First-principles data

uncovered (100) face of copper, surface Cu atom (bonded to H and 8 Cu, and to Si of the adsorbate; 0.1 Å above the adsorbate-free surface's top heavy atom; one of 3 alike) beside reacted trisilylamine (split into H8NSi3 (on Cu) and H (on Cu)), surface coverage 0.99 nm⁻²
functional: r2SCAN ΔSCF on r2SCAN+rVV10 geometries
remark: its lab check passed, but had no case like this; other products may be lower
Cu 2p3/2 BE (vs. EF, one-point calibration to experiment): 933.01 eV
Cu 2p3/2 CLS relative to the substrate component: 0.20 eV
initial-state Cu 2p3/2 chemical shift referenced to the substrate signal: 0.10 eV
final-state component of the Cu 2p3/2 CLS (referenced to the substrate line): 0.10 eV